wurtzite AlN in P63mc, Si on Al's site next to Y on Al's site, charge +1, C1 symmetry by PBEsol at r²SCAN's lattice -> interatomic distance d_Si–N from the defect Si, averaged over 4 adjacent N atoms 1.769 Å